Calculated properties

We ran r²SCAN on Be_{Ge} in monoclinic ZrGeO₄ (zirconium germanate) (space group C2/c) (substitution level 1/4) and found that its net spin magnetisation per cell is 2 μ_B and its max. atomic spin moment ms is 0.590 μ_B. When a neutral Ra interstitial in LiRaFeF6 (space group P312) (27-atom cell) is calculated with r²SCAN, the net spin magnetisation per cell is 13 μ_B and the max. atomic spin moment ms is 3.780 μ_B. When As_{Si} (site 1 of 4) in trigonal Ge₃Si (space group P3m1) (substitution level 1/12) is calculated with r2SCAN+rVV10 (remark: doubtful), the net spin magnetisation per cell is 0.250 μ_B and the max. atomic spin moment ms is 0.022 μ_B. We ran DFT-LDA on neutral V_{P} in trigonal SiP (silicon phosphide) (space group P-3m1) (supercell size: 36 atoms) (remark: doubtful) and found that its net spin magnetisation per cell is 0.280 μ_B and its max. atomic spin moment ms is 0.049 μ_B.